- (110)-oriented Hf₂PdCu surface (P4/mmm, #123), thickness t = 6.9 Å: HISS vacuum work function 4.03 eV